According to PBE+D3(BJ), VPtTe4 (C2/m, No. 12) has a mean distance from the Te site to its 3 nearest neighbours of 2.699 Å.